Computed values

α-cristobalite SiO₂(101) surface with 4.9 single silanol groups per nm², C atom (in C6H16HfN2; bonded to 3 H and N; one of 2 alike) of the adsorbed product of the step O-H* + O-Hf(NEtMe)3* → (O)2Hf(NEtMe)2* + HNEtMe (earlier: Hf(NEtMe)4 binds at O-H and loses NEtMe as HNEtMe), coverage 0.61 × 10¹⁴ cm⁻² by PBEsol ΔSCF on r2SCAN+rVV10 geometries (remark: its lab check passed, but had no case like this; the product may have lower forms) => core-level C 1s binding energy (from the vacuum level of the adsorbate-free surface, calibrated to one measured line) 291.18 eV
Mo(110) with half a monolayer of O adsorbed at three-fold hollows in a (2×1) pattern, C atom (bonded to 3 H and C) of intact adsorbed HexSH, coverage 0.89 × 10¹⁴ cm⁻² by RPBE ΔSCF on r2SCAN+rVV10 geometries (remark: its lab check passed, but had no case like this; at best metastable, as a reacted form is lower; the hole is probably overscreened in this small cell) => core-level C 1s binding energy (from the Fermi level, calibrated to one measured line) 284.51 eV
amorphous HfO₂ with 6.7 OH groups/nm², C atom (bonded to H and 2 C; one of 4 alike) of intact adsorbed MgCp2, coverage 0.84 × 10¹⁴ cm⁻² by PBEsol ΔSCF on r2SCAN+rVV10 geometries (remark: its lab check passed, but had no case like this; one small patch, and a learned potential made the glass; partly dissociated, with a bond stretched by over 18%) => core-level C 1s binding energy (from the vacuum level of the adsorbate-free surface, calibrated to one measured line) 287.88 eV
clean Ir(111) surface, C atom (bonded to H and 2 C, and to Ir of the surface; C-C 1.43 to 1.48 Å, C-surface Ir 2.28 Å) of intact adsorbed CpH, coverage 0.98 × 10¹⁴ cm⁻² by r2SCAN ΔSCF on r2SCAN+rVV10 geometries (remark: its lab check passed, but had no case like this) => core-level C 1s binding energy (from the Fermi level, calibrated to one measured line) 284.14 eV
bare amorphous Al2O3, C atom (in C2H6Al; bonded to 3 H and Al) of reacted AlMe2Cl (split into C2H6Al (on Al and O) and Cl (on Al)), coverage 0.90 per nm² by r2SCAN ΔSCF on r2SCAN+rVV10 geometries (remark: its lab check passed, but had no case like this; one small patch, and a learned potential made the glass; other products may be lower) => core-level C 1s binding energy (from the vacuum level of the adsorbate-free surface, calibrated to one measured line) 289.58 eV
clean Ru(0001) surface, C atom (bonded to H, O and C, and to 2 Ru of the surface) of intact adsorbed MeCHO, coverage 0.99 × 10¹⁴ cm⁻² by RPBE ΔSCF on r2SCAN+rVV10 geometries (remark: at best metastable, as a reacted form is lower) => core-level C 1s binding energy (from the Fermi level, calibrated to one measured line) 285.61 eV
F-terminated Si(100)-(2×1) (one F per dimer atom), C atom (in C4H10Ga; bonded to 3 H and C; one of 2 alike) of reacted GaEt3 (split into C4H10FGa (with F from the slab, with no bond to the surface) and C2H5 (on Si)), coverage 0.85 × 10¹⁴ cm⁻² by HSE06 ΔSCF on r2SCAN+rVV10 geometries (remark: its lab check passed, but had no case like this; other products may be lower) => core-level C 1s binding energy (from the vacuum level of the adsorbate-free surface, calibrated to one measured line) 290.58 eV
clean Co(0001) surface, C atom (in CH3S; bonded to 3 H and S) of reacted MeSH (split into CH3S (on Co) and H (on Co)), coverage 1.19 × 10¹⁴ cm⁻² by PBEsol ΔSCF on r2SCAN+rVV10 geometries (remark: its lab check passed, but had no case like this; other products may be lower) => core-level C 1s binding energy (from the Fermi level, calibrated to one measured line) 284.77 eV